Calculated properties

[MPB, on r²SCAN with the gap of HSE06] CuGaSiSe4 (I-4): smallest distance between the centers of two waveguides for 1550 nm light = 1460 nm
[MPB, on r²SCAN with the gap of HSE06] CuBSeS (I2_12_12_1): smallest distance between the centers of two waveguides for 1550 nm light = 1354 nm